DFT results

Al(Me-amd)(CH3)2 adsorbed on Ru(10-15) (Me-amd: N,N'-dimethylacetamidinate) was studied in detailed balance with unit sticking on r2SCAN+rVV10//rev-vdW-DF2 (remark: the same calculation in rev-vdW-DF2 missed its lab check on binding energies; some starts fell apart, so it may be short-lived), where its base-10 logarithm of the desorption rate constant in s⁻¹ at 200 °C equals -16.4, its base-10 logarithm of the desorption rate constant in s⁻¹ at 300 °C equals -9.8 and its base-10 logarithm of the desorption rate constant in s⁻¹ at 400 °C equals -5.1.

Within rev-vdW-DF2, the reaction Ti(CH3CH(CH2)O)(CH3CH(CH3)O)* → Ti(CH3CH(CH3)O)* + CH3CH(CH2)O* on Si/Ti-terminated C54-TiSi2(131) (axes a < b < c) (remark: this method puts whole depositions too far uphill) is found to have a reaction energy for separately adsorbed reactants and products of 0.86 eV.

Within optB88-vdW on rev-vdW-DF2 geometries, an ordered monolayer of the phosphonic acid C6H2F5O3P (R-PO(OH)2 → RPO3H* + ½ H2, R = pentafluorophenyl) on pristine Cu(111) (coverage 3.04 molecules nm⁻², 1 per surface cell) (remark: this kind of calculation missed its lab check; such changes were mostly too negative; noisy by about 0.05 eV) is found to have a work-function modification Δϕ due to the coating of 0.00 eV.

Within CCSD(T) with measured sublimation enthalpies, the reaction Ir(C2H4)2Cp(g) + 9 HCOOH(g) → Ir(s) + 18 CO(g) + 31/2 H2(g) is found to have an enthalpy of reaction at 298 K of 12.05 eV.